Simulation summary

A-type Sc2O3 / r²SCAN (remark: doubtful: it includes the strain energy of another functional's geometry) / E_form: -3.76 eV per atom; vs lab value: Sc2O3 (Ia-3): formation enthalpy = -1908.7 kJ/mol (298 K)
Mo2NbCN2 in #107 / PBEsol / E_form: -0.45 eV per atom
TaTi2C3 in #164 / PBE / E_form: -0.90 eV per atom
Sc2GaN3 in #139 / PET-OMAD-S (machine-learned potential) / E_form: -1.41 eV per atom
ordered Cd0.75Hg0.25S in #215 / LDA / E_form: -0.56 eV per atom
AuBiIn in #216 / PET-OMat-S (machine-learned potential) / E_form: -0.09 eV per atom
Cs4Cl3F in #221 / PBEsol / E_form: -2.12 eV per atom
HfTi2N3 in #139 / PBEsol / E_form: -1.88 eV per atom
WSi in #221 / PW91 / E_form: 0.18 eV per atom
InAlNSb in #160 / PBEsol / E_form: 0.01 eV per atom
VNbN2 in #187 / PBEsol / E_form: -1.23 eV per atom
CoPtIrAl3 in #99 / PBEsol / E_form: -0.82 eV per atom
AgMo in #129 / PET-OMat-S (machine-learned potential) / E_form: 0.41 eV per atom
MoPt2 in #71 / PBEsol / E_form: -0.40 eV per atom
rock-salt PbSe / PET-OMAD-S (machine-learned potential) / E_form: -0.53 eV per atom; vs lab value: formation enthalpy = -102.9 kJ/mol (298 K)
HfTiC in #160 / LAK (remark: doubtful: it includes the strain energy of another functional's geometry) / E_form: -0.69 eV per atom
CuI in #63 / PET-OMAD-S (machine-learned potential) / E_form: 0.03 eV per atom; vs lab value: CuI (marshite, F-43m): formation enthalpy = -67.8 kJ/mol (298 K)
TiTaRuAl in #99 / PET-MAD-S 1.6 (machine-learned potential) / E_form: -0.37 eV per atom
ordered Sn0.5Ge0.25Si0.25 in #115 / PET-MAD-S 1.6 (machine-learned potential) / E_form: 0.09 eV per atom
NiCu2Al in #216 / PBEsol / E_form: -0.27 eV per atom
SnW3O8 in #71 / PBEsol / E_form: -1.82 eV per atom
TaTiMo2 in #10 / MACE-MPA-0 (machine-learned potential) / E_form: -0.09 eV per atom
ordered Rb0.25K0.75Cl in #221 / PBEsol / E_form: -1.98 eV per atom
MgZn2Te3 in P3m1 / r²SCAN (remark: doubtful: it includes the strain energy of another functional's geometry) / E_form: -0.72 eV per atom